First-principles data

Mg4SiGeO8 (space group F-43m) by HSE06 (remark: doubtful: it includes the strain energy of another functional's geometry) => energy of mixing from Mg2SiO4 and Mg2GeO4 in the Fd-3m structure 4.385 meV/atom